{"formula": "180° domain wall on the (010) plane of Pca2_1 ZrO2", "case": "keeping the tetragonal pattern, polar layers in register, biaxial ε = -2% transverse to the polar axis", "xc": "r²SCAN+rVV10", "mean bond length of Zr (inside a domain) [Å]": 2.143, "mean bond length of Zr (at the wall) [Å]": 2.218, "mean bond length of Zr (at the moving wall's transition state) [Å]": 2.219}